First-principles data

[DFT-r2SCAN] Mg2FeCo3 (R-3m): μ0M = 1.05 T, spin polarization at the Fermi level = -48 %